formula & symmetry & case & method & remark & result \\
\hline
anticotunnite dilithium oxide(010) & - & 7.7-Å-thick slab & r²SCAN & - & IP 4.05 eV \\
Ag2CdGeSe2Te2(110) & Fmm2 & 9.2-Å-thick slab & HISS+SOC & - & CBM depth below vacuum 4.19 eV \\
ScCoSn4 & Fmmm & neutral scandium antisite on the tin site (ScSn) (site 2 of 2), supercell of 24 atoms & r²SCAN & - & density of states within about 0.4 eV of the Fermi energy 0.499 states/eV per atom \\
CaGeP2O8 & C2/c & Bi substituting for Ge, 1 in 4 & GGA-PBEsol & - & energy of substitution 3.22 eV \\
Sr2Mg4SnGe3 & P-4m2 & neutral magnesium vacancy (VMg) (site 3 of 3), supercell size: 30 atoms, reference: pure elements & optB86b-vdW & doubtful: it includes the strain energy of another functional's geometry & E_f 0.53 eV \\
Co5Pt6Ni & Immm & neutral Ni-on-Co antisite (site 2 of 3), 36-atom cell, from the pure elements & GGA-PBEsol & - & E_f -0.09 eV \\
Hf5C4N & C2/m & - & r²SCAN & - & unit-cell edge length a 10.83 Å; cell parameter along the b axis 3.268 Å; cell length c 8.000 Å \\
TaNbVW & - & (110)-oriented film, ~11 Å thick & HSE & - & calculated energy band gap 0.00 eV \\